First-principles data

## CaLaCrVO6 (Pc), element: V
PBEsol+U+V (U and V by linear response) results
maximum atomic moment m_max within PBEsol+U+V: 2.40 μB

## K3MnO3 (P21/c), element: Mn
PBEsol+U+V (U and V by linear response) results
maximum atomic moment m_max within PBEsol+U+V: 3.11 μB